DFT results

| crystal | system | functional | remark | change in transition-state energy from the clean surface, with both energies relative to the gas [eV] |
|---|---|---|---|---|
| surface reaction Ru(acac)2(CO)$_2$* -> Ru(acac)(CO)$_2$* + acac* on the (0001) surface of Ru precovered with 5.0 H per nm² | 1.59 nm² cell, acac: acetylacetonate | rev-vdW-DF2 | this method missed its lab check on clean surfaces' barriers; the search may have missed a lower arrangement of the layer; DFT didn't follow the whole path; the clean surface's value is doubtful | 0.17 |